Computed values

NbTi3C2 in Pm, No. 6
functional: r2SCAN
density of states within about 0.2 eV of the Fermi level: 0.685 states/eV per atom
Drude plasma energy (mean over directions): 3.933 eV
resistivity times mean free path, ρλ (mean over directions): 11.52 10⁻¹⁶ Ω m²

SrAgIrGe2 in I-4m2, No. 119
functional: r2SCAN
resistivity at 300 K: 27.5 μΩ cm

CsRb2Na3As2 in R-3m, No. 166
functional: MACE-MPA-0 (machine-learned potential)
volume: 40.5 Å³ per atom

TiPtS3Te in P3m1, No. 156
functional: LDA
volume: 19.4 Å³ per atom

CsMgTlF4 in I4mm, No. 107
functional: WC
volume: 17.5 Å³ per atom

KNaBa2Br6 in R3, No. 146, biaxially strained by +1.5% in the (0001) plane, cell otherwise fixed
functional: r2SCAN
static permittivity: 6.1

Mg5ZnTe6 in P-31m, No. 162, -2% axial strain in the [0001] direction
functional: PBEsol
lowest optical phonon at the zone centre (negative if imaginary): 47.66 cm⁻¹

Sr2SnPbO6 in Cm, No. 8
functional: r2SCAN+rVV10
remark: doubtful
hole mass (harmonic mean over directions): 1.748 m_e

BaYSe2F in P4/mmm, -1% biaxial strain in the (001) plane
functional: rev-vdW-DF2
calculated band gap: 1.43 eV

Zr2CoAl8 in P4/mmm, No. 123
functional: PBEsol
elastic constant C33: 229.1 GPa
elastic constant C44: 76.26 GPa
Poisson's ratio (Hill average): 0.224
longitudinal speed of sound in a polycrystal: 7.176 km/s
transverse speed of sound in a polycrystal: 4.280 km/s
elastic Debye temperature: 557.4 K

ordered Nb0.5Ta0.5Mo2 in Cmmm, No. 65, under +1.5% shear between [100] and [001]
functional: PBEsol
lowest optical phonon at the zone centre (negative if imaginary): 162.2 cm⁻¹

Sr2Ir2AlSi in P4mm, No. 99, under biaxial strain of -3% in the (001) plane
functional: TM
volume: 22.6 Å³ per atom